{"formula": "Tl3SCl", "sg": "C2/m, No. 12", "xc": "r²SCAN+SOC", "r2SCAN Eg w/ SOC [eV]": 0.32}
{"formula": "FrLiMgSe2", "sg": "I-4m2, No. 119", "xc": "r²SCAN+SOC", "r2SCAN Eg w/ SOC [eV]": 3.13}